DFT results

Mo₅SiB₂ [I4/mcm, no. 140], (001) surface plane, terminated by half a layer of Si, with 2 Mo beneath | DFT-r2SCAN | specific surface energy 2.83 J m-2
Mg₃VCl₈ [R-3m, no. 166] | r²SCAN+U+rVV10 | dNN(Mg–Cl) 2.50 Å | dNN(V–Cl) 2.50 Å
beta-Ga2O3 [C2/m], Al on Ga's site next to Al on Ga's site | PBE0 | binding energy of the complex (Al_Ga⁰ + Al_Ga⁰ ⇌ (Al_Ga–Al_Ga)⁰, isolated defects minus complex) 0.00 eV
Ba4RhO6 [R-3c], (10-11) surface, ending in half a plane of Rh over 2 O, from the bulk band edges | DFT-HSE06 | electron affinity (EA) 2.49 eV
monoclinic HfO2 [P21/c], S on O's site next to interstitial N | DFT-HSE06 (remark: S_O–N_i(0) can rearrange into a lower defect; S_O–N_i(-1) can rearrange into a lower defect; S_O–N_i can rearrange into a lower defect; a level of S_O–N_i may be missing) | metastable ε(-/0) − Ev 2.83 eV | metastable Ec − ε(-/0) 2.86 eV
α-Al₂O₃, Cr incorporated on the Al sublattice (Cr_Al) | r²SCAN with HSE06 band edges (remark: further charges may be stable) | ε(+/2+) − Ev 0.86 eV | Ec − ε(+/2+) 7.23 eV | ε(0/+) − Ev 1.97 eV | Ec − ε(0/+) 6.12 eV | ε(-/0) − Ev 6.40 eV | Ec − ε(-/0) 1.70 eV
ordered AgInSe₁.₅S₀.₅ [C2, no. 5], Se monovacancy (V_Se), growth environment most conducive to this defect, lattice site 4c (0.24, 0.24, 0.24) | r²SCAN+rVV10 with HSE06 band edges | energy of defect formation with the Fermi level at the gap centre 1.51 eV
BaZnSn₂F₈ [P-1, no. 2] | DFT-HSE06 | calculated single-layer band gap 5.67 eV